compound  symmetry  case  functional  surface energy [J m-2]
δ-AuSn(101̄0) surface  P6₃/mmc, hexagonal  11.3 Å film  PET-MAD-S 1.6 (machine-learned potential)  0.7